Computed values

compound & space group & case & theory & remark & result & observed \\
\hline
Ge$_{3}$N$_{4}$ & I$\bar{4}$3d & $\mathrm{V_{Ge}}^{0}$, 28-atom cell & PBE0@PBE & doubtful & theoretical widest gap near the Fermi level 1.887 eV & - \\
SrSnS3 & Pnma & neutral Sn vacancy, 40-atom cell & DFT (PBE) & - & theoretical widest gap near the Fermi level 0.538 eV; theoretical gap between filled and empty levels 0.538 eV & - \\
ordered Si$_{0.5}$Ge$_{0.5}$ & P3m1 & - & HSE06@PBE & - & theoretical widest gap near the Fermi level 1.070 eV; theoretical gap between filled and empty levels 1.070 eV & Si0.5Ge0.5 (alloy, amorphous): optical gap = 1.45 eV (film, hydrogenated a-Si,Ge:H, about 50 at.% Ge, glow discharge, Tauc plot) \\
W3MoS4Se4 & P3m1 & neutral S-on-Se antisite (site 3 of 4), 36-atom cell & optB88-vdW & - & theoretical widest gap near the Fermi level 0.726 eV; theoretical gap between filled and empty levels 0.726 eV & - \\
AlAsO$_{4}$ & I$\bar{4}$ & - & optB88-vdW & - & theoretical widest gap near the Fermi level 4.407 eV; theoretical gap between filled and empty levels 4.407 eV & - \\
normal spinel In$_{2}$MgO$_{4}$ & - & - & PBE+D3(BJ) & - & theoretical widest gap near the Fermi level 1.977 eV; theoretical gap between filled and empty levels 1.977 eV & - \\
AlGa$_{4}$InN$_{6}$ & P3m1 & - & DFT (PBEsol) & - & theoretical widest gap near the Fermi level 0.858 eV; theoretical gap between filled and empty levels 0.858 eV & - \\
WMoSeTe3 & P3m1 & neutral W-on-Mo antisite, 24-atom cell & DFT (PBE) & - & theoretical widest gap near the Fermi level 0.810 eV; theoretical gap between filled and empty levels 0.810 eV & - \\